| crystal | method | remark | result |
|---|---|---|---|
| amorphous Ta72Al28 oxide | r²SCAN+rVV10 | a learned potential made the glass | density 6.458 g/cc; E 90.5 GPa; average cation CN 5.16; average bond length d_avg 1.910 Å; formation energy E_f -3.05 eV/atom |
| a-Ge-Se-Te (42 at.% Se and 13 at.% Te, balance Ge) | r²SCAN with HSE06's shift | a learned potential made the glass | real part of the refractive index at 1550 nm 3.421 |
| Ta-Si-Mo-W metallic glass (26 at.% Si, 19 at.% Mo and 6 at.% W, balance Ta) | r2SCAN | a learned potential made the glass | density 12.65 g/cc; mean number of nearest neighbours 12.3; average bond length d_avg 2.872 Å; formation energy E_f -0.147 eV/atom |
| amorphous Ga8In7Se43Te42 | r²SCAN+rVV10 | a learned potential made the glass | density 5.257 g/cc; E 21.5 GPa; average bond length d_avg 2.631 Å; formation energy E_f -0.155 eV/atom |
| a-Si-B-O (cation ratio Si:B = 91:9) | r²SCAN+rVV10 | a learned potential made the glass | density 2.185 g/cc; E 64.2 GPa; average cation CN 3.92; average bond length d_avg 1.602 Å; formation energy E_f -2.94 eV/atom |
| amorphous hafnium silicon niobium oxide (Hf0.52Si0.28Nb0.2O2.1) | r2SCAN | a learned potential made the glass | ε(0) 12.3 |
| amorphous hafnium zirconium lutetium oxide (Hf0.66Zr0.19Lu0.15O1.925) | r²SCAN with HSE06's shift | a learned potential made the glass | calculated Tauc gap 5.30 eV; real part of the refractive index at 633 nm 2.112 |
| a-Si-Zr-Ge-O (cation ratio Si:Zr:Ge = 59:24:17) | r²SCAN with HSE06's shift | a learned potential made the glass | calculated Tauc gap 5.95 eV; real part of the refractive index at 633 nm 1.630 |
| a-HZO (Hf:Zr = 86:14) | r²SCAN+rVV10 | a learned potential made the glass | density 9.001 g/cc; E 152 GPa; average cation CN 6.50; average bond length d_avg 2.110 Å; formation energy E_f -3.73 eV/atom |
| amorphous Zr56Y44 oxide | r2SCAN | a learned potential made the glass | ε(0) 21.2 |
| amorphous aluminum magnesium zirconium oxide (Al0.63Mg0.21Zr0.16O1.475) | r²SCAN with HSE06's shift | a learned potential made the glass | calculated Tauc gap 5.44 eV; real part of the refractive index at 633 nm 1.793 |
| a-Si0.429C0.271N0.3:H (30 at.% H, 1.930 g/cc) | r²SCAN with HSE06's shift | a learned potential made the glass; this method failed a lab check: refractive index | real part of the refractive index at 633 nm 1.908 |